Al8SiO14 in Pmc21; r²SCAN; nearest neighbours (Si–O): 1.60 Å; nearest neighbours (Al–O): 1.68 Å